{"compound": "HfSn3F12", "space_group": "P-1, #2", "method": "DFT-r2SCAN", "formation energy [eV per atom]": -3.0}
{"compound": "Ca2AlNbO6", "space_group": "R3, #146", "method": "DFT-r2SCAN", "formation energy [eV per atom]": -3.2}
{"compound": "Cu2BeSiO4", "space_group": "I-42m", "system": "(110) surface", "method": "r2SCAN+rVV10", "surface energy [J/m²]": 0.8}
{"compound": "Ag15ZnGeP15N32", "space_group": "I-4, #82", "method": "r2SCANh", "magnetic moment [μB per atom]": 0.0}
{"compound": "LiThPtIn", "space_group": "F-43m", "method": "DFT-r2SCAN", "theoretical band gap [eV]": 0.7}
{"compound": "TbFeSi2", "space_group": "P21/m", "system": "(111) surface", "method": "DFT-r2SCAN", "work function [eV]": 4.1}
{"compound": "SiO2", "space_group": "I-42d", "measured": "SiO2 (phase not stated): band gap = 9.0 eV (indirect)", "method": "DD-r2SCANH", "theoretical band gap [eV]": 10.8}
{"compound": "Ba7CuBi2", "space_group": "Cmc21", "method": "r2SCAN+rVV10", "remark": "the magnetic order is undecided", "magnetic moment [μB per atom]": 0.1}
{"compound": "CaBe3O4", "space_group": "P-62c", "method": "DFT-r2SCAN", "volume [Å³ per atom]": 10}
{"compound": "Ag2ZrSiO5", "space_group": "Pnma, #62", "method": "HSEsol", "formation energy [eV per atom]": -2.2}
{"compound": "Ac2Pd6Si", "space_group": "Fm-3m, #225", "method": "DFT-r2SCAN", "shear modulus [GPa]": 10.4, "Young's modulus [GPa]": 30.4}
{"compound": "Mg27Te16Se7S4", "space_group": "F-43m", "method": "r2SCAN+rVV10", "shear modulus [GPa]": 15, "Young's modulus [GPa]": 40}
{"compound": "Cs7AgSn8I8O48", "space_group": "P3, #143", "method": "r2SCANh", "theoretical band gap with spin-orbit coupling [eV]": 3.46, "density [g/cm³]": 4.78, "energy above competing phases [meV/atom]": 58}
{"compound": "Al2GeS4", "space_group": "P-3m1, #164", "method": "r2SCAN+rVV10", "density [g/cm³]": 2.85, "energy above competing phases [meV/atom]": 106, "cohesive energy [eV/atom]": 4.29}
{"compound": "Nb2AuC", "space_group": "R-3m, #166", "method": "DFT-r2SCAN", "bulk modulus [GPa]": 200}
{"compound": "WNiB2", "space_group": "Cmcm", "method": "DFT-r2SCAN", "density [g/cm³]": 12.11, "energy above competing phases [meV/atom]": 117, "cohesive energy [eV/atom]": 6.50, "states at Fermi level [per eV per atom]": 0.29}
{"compound": "CsTlMgSnO4", "space_group": "P2_1, #4", "method": "DFT-HSE06", "volume [Å³ per atom]": 20}
{"compound": "Ta4Re4C", "space_group": "P4/mmm", "method": "DFT-r2SCAN", "magnetic moment [μB per atom]": 0.0}
{"compound": "TlGa9(OH)10F20", "space_group": "P-1", "system": "gap: G0W0, wavelength: 589, thickness: 500", "method": "DFT-r2SCAN", "theoretical Kane energy of the transition across the least direct gap [eV]": 0.47}
{"compound": "KPt4Cu", "space_group": "P-6m2", "method": "DFT-r2SCAN", "density [g/cm³]": 13.57, "cohesive energy [eV/atom]": 4.73, "states at Fermi level [per eV per atom]": 0.596}
{"compound": "In8As7NS32(211)", "space_group": "P-4, #81", "method": "r2SCAN+rVV10", "remark": "perhaps lowered by a distortion", "surface energy [J/m²]": 0.4}
{"compound": "Hf9ZrInGa3C6Sb", "space_group": "P3m1", "method": "DFT-r2SCAN", "density [g/cm³]": 10.75, "energy above competing phases [meV/atom]": 50, "cohesive energy [eV/atom]": 6.67, "states at Fermi level [per eV per atom]": 0.26}
{"compound": "Sc4SiTe4", "space_group": "I4/m, #87", "method": "DFT-r2SCAN", "magnetic moment [μB per atom]": 0.0}
{"compound": "Mg3Zn11O14", "space_group": "R3, #146", "method": "DFT-HSE06", "theoretical least direct gap [eV]": 3.51}
{"compound": "Ir16Be8Si8H", "space_group": "Immm", "system": "no spin", "method": "DFT-r2SCAN", "formation energy [eV per atom]": -0.6}
{"compound": "Li3FeAl2O6", "space_group": "Pna2_1, #33", "method": "r2SCAN+U", "shear modulus [GPa]": 53, "Young's modulus [GPa]": 134}
{"compound": "ZnAlIO6", "space_group": "P-31c, #163", "method": "DFT-r2SCAN", "magnetic moment [μB per atom]": 0.0}
{"compound": "Ti5Ag4", "space_group": "P3m1", "system": "(0001) surface", "method": "the study of adsorption in HSE06 (starting from r2SCAN's structures)", "remark": "on one of two sides that nearly tie", "adsorption energy of Cl by HSE06 [eV]": -0.52}
{"compound": "Be2HfZrTe2", "space_group": "P21/m", "method": "r2SCAN+rVV10", "density [g/cm³]": 7.43, "energy above competing phases [meV/atom]": 12, "cohesive energy [eV/atom]": 4.95, "states at Fermi level [per eV per atom]": 0.22}
{"compound": "HfNi3", "space_group": "I4/mmm, #139", "method": "DFT-r2SCAN", "bulk modulus [GPa]": 197}
{"compound": "BaTiN2", "space_group": "Cmce", "method": "DFT-r2SCAN", "volume [Å³ per atom]": 18}
{"compound": "ZnBe2S3", "space_group": "P3_1, #144", "method": "r2SCAN, without spin-orbit coupling, over all directions", "electron effective mass [electron masses]": 0.67}